DFT-HSE06 predicts that orthorhombic GaTi$_{5}$ (space group Cmmm) has a ΔE$_{f}$ of -0.18 eV/atom.